DFT results

| Crystal | System | Theory | Remark | Result |
|---|---|---|---|---|
| amorphous gallium-zinc oxide (2:1 Ga:Zn) | O atom (bonded to 1 Ga and 3 Zn at 1.84 to 2.18 Å), defect-free, quenched sample 6 | r²SCAN | such values missed their lab check; a learned potential made the glass | C_Q(¹⁷O) -2.43 MHz; asymmetry η_Q of the quadrupole coupling tensor 0.61 |
| V_As–F complex near the pseudomorphic In₀.₅Ga₀.₅As/InP(001) interface | 0.8 Å into the In0.5Ga0.5As from interface 1 | HISS | one site in one model; a metastable level in HSE06; the same calculation in HSE06 missed its lab check | (+2/+1) charge transition level above the VBM of In₀.₅Ga₀.₅As 0.79 eV |